compound & symmetry & system & method & remark & hole mass (harmonic mean over directions) [m_e] \\
\hline
ordered CuAl$_{0.5}$Ga$_{0.5}$O$_{2}$ & Imm2, #44 & ε$_{biax}$ = -1% in the (001) plane & DFT (LDA) & doubtful & 2.297 \\
ordered Sn$_{0.5}$Ge$_{0.5}$O & Cmc2$_{1}$, #36 & at 1.5 GPa & rev-vdW-DF2 & - & 1.027 \\
Rb2FBr & P4/mbm & +0.5% uniaxial strain along [100] & DFT-PBE & doubtful & 1.124 \\
ordered Hf$_{0.5}$Zr$_{0.25}$Ti$_{0.25}$S$_{2}$ & P-42m, #111 & at 5 GPa & RPBE & doubtful & 0.956 \\